Simulation summary

At the revPBE level, ordered W₀.₅Mo₀.₅O₃ (P4cc) shows a mean electron mass of 0.24 m_e. According to GGA-PBEsol, lutetium scandium aluminum oxide (LuScAl₂O₆) (P4/mmm) (fixed LuYAl₂O₆ cell) has a mean electron mass of 0.70 m_e. At the WC level, ordered Ga₀.₂₅Al₀.₇₅N (P4̄3m) shows a mean electron mass of 0.49 m_e. At the GGA-PBE level, indium gallium aluminum nitride (In₂GaAl₃N₆) (P31m) (uniaxially strained by +1.2% along [0001]) shows a mean electron mass of 0.17 m_e. At the GGA-PBEsol level, Sn₂GeN₄ (P2₁/m) shows a mean electron mass of 0.13 m_e. According to optB88-vdW, MgZnSi₂O₆ (Cm) (uniaxially strained by +2% along [010]) has a mean electron mass of 0.39 m_e. At the GGA-PBEsol level, LaLuSc2O6 (I-42m) shows a mean electron mass of 1.22 m_e. According to GLLB-SC, BaSrMg4Bi4 (P-3m1) (+2.4% uniaxial strain along [1-100]) has a mean electron mass of 0.07 m_e. At the DFT-LDA level, aluminum indium oxide (AlInO₃) (R3c) shows a mean electron mass of 0.30 m_e. According to r²SCAN, ordered Al₀.₃₇₅Ga₀.₆₂₅N (Pmm2) has a mean electron mass of 0.23 m_e. At the PBE+D3(BJ) level, tin magnesium oxide (Sn₃MgO₄) (Amm2) shows a mean electron mass of 0.32 m_e. According to GGA-PBE, hafnium zirconium titanium oxide (HfZrTi₂O₈) (Cm) (applied [010]–[100] shear of +2.25%) (remark: doubtful) has a mean electron mass of 1.98 m_e. According to GGA-PBEsol, barium lead hafnium oxide (BaPbHf₂O₆) (P4/mmm) (applied [110]–[001] shear of +2.25%) has a mean electron mass of 0.85 m_e. According to DFT-LDA, MnZnSSe (Cm) has a mean electron mass of 0.19 m_e. According to WC, NaCl-type strontium sulfide (uniaxially strained by +3% along [001]) (remark: doubtful) has a mean electron mass of 0.40 m_e. At the GGA-PBE level, LiSbO₂ (C2/c) shows a mean electron mass of 0.59 m_e.